Simulation summary

At the DFT (PBEsol) level, neutral interstitial hydrogen (H$_{\mathrm{i}}$) in orthorhombic AuSiY [Pnma] (24-atom cell) shows a maximum host-atom displacement Δr$_{max}$ of 0.141 Å.
At the r2SCAN meta-GGA level, neutral interstitial bismuth (Bi$_{\mathrm{i}}$) in trigonal Bi$_{2}$O$_{6}$Zn [P$\bar{3}$1m] (27-atom cell) shows a maximum host-atom displacement Δr$_{max}$ of 2.195 Å.
According to r2SCAN meta-GGA, neutral interstitial oxygen (O$_{\mathrm{i}}$) in trigonal N$_{6}$NbTi$_{4}$Zr [P3m1] (48-atom cell) has a maximum host-atom displacement Δr$_{max}$ of 0.261 Å.
According to HSE06 hybrid DFT, a neutral oxygen vacancy (VO) (site 3 of 8) in monoclinic ordered Sr$_{0.25}$Ca$_{0.75}$SnO$_{3}$ [Pm] (40-atom cell) has a maximum host-atom displacement Δr$_{max}$ of 0.144 Å.
According to r2SCAN meta-GGA, a neutral Ni interstitial in Rh2NiAl4 [R-3m] (28-atom cell) has a maximum host-atom displacement Δr$_{max}$ of 2.857 Å.
At the r2SCAN meta-GGA level, neutral interstitial silicon (Si$_{\mathrm{i}}$) in orthorhombic AuLaSi$_{3}$Y [Fmmm] (24-atom cell) shows a maximum host-atom displacement Δr$_{max}$ of 1.142 Å.
At the r²SCAN+D3(BJ) level, neutral interstitial oxygen (O$_{\mathrm{i}}$) in trigonal ordered HfS$_{0.4}$Se$_{1.2}$Te$_{0.4}$ [P3m1] (45-atom cell) shows a maximum host-atom displacement Δr$_{max}$ of 1.911 Å.
According to HSE06 hybrid DFT, neutral interstitial hydrogen (H$_{\mathrm{i}}$) in trigonal AgCsF$_{6}$Zr [P312] (27-atom cell) has a maximum host-atom displacement Δr$_{max}$ of 1.336 Å.